formula & case & theory & remark & result \\
\hline
In₂O₃ (amorphous) & O atom (neighbours In at 2.15 Å (which has 5 O), In at 2.16 Å (6 O), In at 2.18 Å (6 O), In at 2.42 Å (5 O); 2.75 Å from the defect) at an O vacancy (charge 0; the missing O was bonded to 4 In; nearest metals In at 1.8 Å, In at 1.9 Å, In at 2.2 Å, In at 2.9 Å and In at 3.5 Å), 1 eV broadening, energy scale calibrated to ZnO's measured peak & r2SCAN with a full core hole & such values missed their lab check; a learned potential made the glass; it may ionize in a larger cell & O K-edge absorption onset at a cross section of 0.25 Mb 531.34 eV; absorption-weighted mean photon energy ⟨E⟩ at the O K edge from 528 to 548 eV 538.16 eV; location of the 1st of 3 maxima in the O K-edge absorption cross-section 533.1 eV; position of the 2nd of 3 oxygen K-edge absorption peaks 538.7 eV; O K-edge absorption peak energy (3rd of 3 peaks) 543.7 eV \\
amorphous gallium zinc oxide with an atomic Ga:Zn ratio of 5:1 & O atom (neighbours Ga at 1.87 Å (which has 4 O), Ga at 1.96 Å (5 O), Ga at 2.00 Å (4 O), Ga at 2.25 Å (5 O); 2.92 Å from the defect) at an O vacancy (charge +2; the missing O was bonded to 3 Ga; nearest metals Ga at 2.3 Å, Ga at 2.3 Å, Ga at 2.9 Å, Ga at 3.0 Å and Zn at 3.3 Å), 1 eV broadening, energy scale calibrated to ZnO's measured peak & r2SCAN with a full core hole & such values missed their lab check; a learned potential made the glass; includes a lasting rearrangement of the glass & O K-edge absorption onset at a cross section of 0.25 Mb 532.31 eV; absorption-weighted mean photon energy ⟨E⟩ at the O K edge from 528 to 548 eV 538.94 eV; location of the 1st of 2 maxima in the O K-edge absorption cross-section 537.0 eV; position of the 2nd of 2 oxygen K-edge absorption peaks 541.0 eV \\
low-density amorphous InGaZnO₄ (4.75 g/cm³) & O atom (of those within 4 Å) whose 1s level changes most at an O vacancy (charge +2) & r2SCAN with a full core hole & such values missed their lab check; a learned potential made the glass; some sites aren't minima in HSE06; some sites include a lasting rearrangement of the glass & photon energy at which the O K-edge cross-section first reaches 0.25 Mb, averaged over the 3 sites bonded to 3 In and 1 Zn (1 eV broadening, calibrated to the measured ZnO peak) 530.87 eV; photon energy at which the O K-edge cross-section first reaches 0.25 Mb, averaged over the 6 sites bonded to 1 In and 2 Ga (1 eV broadening, calibrated to the measured ZnO peak) 531.92 eV; site-averaged O K-edge XANES onset energy (5 sites with 1 In, 1 Ga, and 1 Zn nearest neighbors, 0.25 Mb cross-section criterion, 1 eV broadening, energy scale aligned with the measured ZnO peak) 531.99 eV; site-averaged O K-edge XANES centroid (36 sites, range 528–548 eV, broadening 1 eV, aligned to the experimental ZnO peak) 538.47 eV; lowest O K-edge XAS centroid among 36 sites (528–548 eV window, 1 eV broadening, aligned to the experimental peak of ZnO) 538.07 eV; centre of gravity of the oxygen K-edge X-ray absorption from 528 to 548 eV, with 1 eV broadening and the energy scale set by the measured ZnO peak, largest of 36 site values 539.01 eV \\
amorphous indium gallium zinc oxide with an atomic ratio of In:Ga:Zn = 2:1:3 & O atom (of a hydroxyl; neighbours Zn at 2.02 Å (which has 5 O), In at 2.17 Å (6 O), Zn at 2.18 Å (5 O); H at 0.981 Å; 0.98 Å from the defect) at interstitial H (charge +1; as a hydroxyl; nearest metals Zn at 2.4 Å, Ga at 2.4 Å, In at 2.4 Å, Zn at 2.6 Å and In at 2.7 Å), 1 eV broadening, energy scale calibrated to ZnO's measured peak & LAK with a full core hole on r2SCAN geometries & such values missed their lab check; a learned potential made the glass; includes a lasting rearrangement of the glass & O K-edge absorption onset at a cross section of 0.25 Mb 533.78 eV; absorption-weighted mean photon energy ⟨E⟩ at the O K edge from 528 to 548 eV 539.50 eV; O K-edge absorption peak energy (single peak) 537.7 eV \\
amorphous In-Ga oxide (In:Ga = 3:1) & O atom (neighbours Ga at 1.90 Å (which has 6 O), In at 2.15 Å (5 O), In at 2.29 Å (6 O)), defect-free, quenched sample 6, 1 eV broadening, energy scale calibrated to ZnO's measured peak & r2SCAN with a full core hole & such values missed their lab check; a learned potential made the glass & O K-edge absorption onset at a cross section of 0.25 Mb 530.93 eV; absorption-weighted mean photon energy ⟨E⟩ at the O K edge from 528 to 548 eV 538.43 eV; location of the 1st of 4 maxima in the O K-edge absorption cross-section 532.3 eV; position of the 2nd of 4 oxygen K-edge absorption peaks 534.2 eV; O K-edge absorption peak energy (3rd of 4 peaks) 539.2 eV; O K-edge XANES peak energy (peak 4 of 4) 542.5 eV \\
amorphous In-Zn oxide (In:Zn = 5:1) & O atom (neighbours Zn at 2.03 Å (which has 4 O), In at 2.15 Å (6 O), In at 2.15 Å (6 O), In at 2.39 Å (6 O)), defect-free, quenched sample 4, 1 eV broadening, energy scale calibrated to ZnO's measured peak & r2SCAN with a full core hole & such values missed their lab check; a learned potential made the glass & O K-edge absorption onset at a cross section of 0.25 Mb 531.35 eV; absorption-weighted mean photon energy ⟨E⟩ at the O K edge from 528 to 548 eV 538.06 eV; location of the 1st of 3 maxima in the O K-edge absorption cross-section 532.9 eV; position of the 2nd of 3 oxygen K-edge absorption peaks 537.2 eV; O K-edge absorption peak energy (3rd of 3 peaks) 539.3 eV \\
amorphous Ga-Zn oxide (Ga:Zn = 1:5) & O atom (neighbours Zn at 1.95 Å (which has 4 O), Zn at 2.00 Å (4 O), Zn at 2.01 Å (4 O), Zn at 2.02 Å (4 O)), defect-free, quenched sample 3, 1 eV broadening, energy scale calibrated to ZnO's measured peak & LAK with a full core hole on r2SCAN geometries & such values missed their lab check; a learned potential made the glass & O K-edge absorption onset at a cross section of 0.25 Mb 531.96 eV; absorption-weighted mean photon energy ⟨E⟩ at the O K edge from 528 to 548 eV 538.66 eV; location of the 1st of 4 maxima in the O K-edge absorption cross-section 534.5 eV; position of the 2nd of 4 oxygen K-edge absorption peaks 536.9 eV; O K-edge absorption peak energy (3rd of 4 peaks) 543.0 eV; O K-edge XANES peak energy (peak 4 of 4) 544.6 eV \\
amorphous indium gallium oxide with an atomic In:Ga ratio of 1:2 & O atom (neighbours Ga at 1.84 Å (which has 4 O), Ga at 1.90 Å (4 O), Ga at 1.93 Å (4 O); 3.87 Å from the defect) at an O vacancy (charge +2; the missing O was bonded to 2 In and 1 Ga; nearest metals Ga at 2.2 Å, In at 2.5 Å, Ga at 2.5 Å, In at 2.9 Å and In at 3.5 Å), 1 eV broadening, energy scale calibrated to ZnO's measured peak & r2SCAN with a full core hole & such values missed their lab check; a learned potential made the glass & O K-edge absorption onset at a cross section of 0.25 Mb 533.04 eV; absorption-weighted mean photon energy ⟨E⟩ at the O K edge from 528 to 548 eV 538.80 eV; location of the 1st of 2 maxima in the O K-edge absorption cross-section 534.7 eV; position of the 2nd of 2 oxygen K-edge absorption peaks 537.6 eV \\